DFT results

When RbBaAs [P6_3/mmc] is calculated with HSE, the calculated least direct gap is 1.37 eV.

We ran r²SCAN on Na2Sr2Hg [I4/mmm] and found that its net magnetic moment is 0.00 μB/atom.